First-principles data

S2 Se2 Sn2 Te2 Ti1 in C2/m / PET-OMat-S (machine-learned potential) (remark: doubtful: it includes the strain energy of another functional's geometry) / energy of mixing from TiSn2S2Se4 and TiSn2S2Te4 in the C2/m structure 1.684 meV/atom